First-principles data

According to HSE06 hybrid DFT, Ge replacing Al complexed with interstitial H in AlN (lowest formation energy configuration for each q) (remark: the pair may not be bound; not checked against measurements) has a transition level above the valence band top at a hydrostatic volume change of -1.5% (+2/0) of 2.662 eV, a transition level above the valence band top at a hydrostatic volume change of +1.5% (+2/0) of 2.716 eV, a transition level above the valence band top at -2% biaxial strain in the (001) plane (+2/0) of 2.764 eV, a transition level above the valence band top at +2% biaxial strain in the (001) plane (+2/0) of 2.592 eV, a transition level above the valence band top at -1% strain under uniaxial stress along [100] in the most favourable orientation (+2/0) of 2.709 eV and a transition level above the valence band top at +1% strain under uniaxial stress along [100] in the most favourable orientation (+2/0) of 2.670 eV.
At the HSE06 hybrid DFT level, an As-vacancy complex in cubic diamond (C) (lowest formation energy configuration for each q) shows a transition level above the valence band top at a hydrostatic volume change of -1.5% (+1/0) of 0.530 eV, a transition level above the valence band top at a hydrostatic volume change of +1.5% (+1/0) of 0.553 eV, a transition level above the valence band top at -2% biaxial strain in the (001) plane in the most favourable orientation (+1/0) of 0.288 eV, a transition level above the valence band top at +2% biaxial strain in the (001) plane in the most favourable orientation (+1/0) of 0.252 eV, a transition level above the valence band top at -1% strain under uniaxial stress along [110] in the most favourable orientation (+1/0) of 0.467 eV and a transition level above the valence band top at +1% strain under uniaxial stress along [110] in the most favourable orientation (+1/0) of 0.450 eV.